{"compound": "low-density a-InGaZnO4 (ρ = 4.75 g/cm³)", "system": "Zn atom (bonded to 4 O; 2.41 Å from the defect) at interstitial H (charge -1; as a hydroxyl; nearest metals Ga at 2.3 Å, Zn at 2.4 Å, In at 2.6 Å, Zn at 2.9 Å and In at 3.0 Å)", "method": "HSE06 on r²SCAN geometries", "remark": "such values missed their lab check; a learned potential made the glass; metals trap two of the electrons, and in HSE06 such forms are almost never as stable as charge +1", "⁶⁷Zn quadrupolar coupling constant C_Q [MHz]": -24.6}